DFT results

crystal & symmetry & case & theory & remark & result \\
\hline
Ca$_4$N$_2$Se & Cmcm & - & SevenNet-0 (machine-learned potential) & - & lowest zone-centre optic mode frequency (negative when imaginary) 64.55 cm⁻¹ \\
Al$_4$CuNi$_5$ & P4/mmm & - & PBEsol & - & lowest zone-centre optic mode frequency (negative when imaginary) 96.68 cm⁻¹ \\
Zr4C2TeSe & P-6m2 & - & SevenNet-l3i5 (machine-learned potential) & - & lowest zone-centre optic mode frequency (negative when imaginary) 65.06 cm⁻¹ \\
TaWN2 & P-6m2 & -3.6% biaxial strain in the (0001) plane, other dimensions held & PET-OMat-S (machine-learned potential) & - & lowest zone-centre optic mode frequency (negative when imaginary) 132.7 cm⁻¹ \\
CuPdPtMn & F-43m & - & HSE06 & not the ground state & lowest zone-centre optic mode frequency (negative when imaginary) 131.6 cm⁻¹ \\
monoclinic tetrabromomethane & - & at a pressure of 8 GPa & r²SCAN+D3(BJ) & - & lowest zone-centre optic mode frequency (negative when imaginary) 29.86 cm⁻¹ \\
La$_2$Se$_2$HF & P-6m2 & - & PBEsol & - & lowest zone-centre optic mode frequency (negative when imaginary) 87.36 cm⁻¹; direction-averaged optical dielectric constant 7.424; long-wavelength index of refraction (isotropic average) 2.725 \\
In$_2$Co$_3$ & P-3m1 & - & PBEsol & - & lowest zone-centre optic mode frequency (negative when imaginary) 91.53 cm⁻¹ \\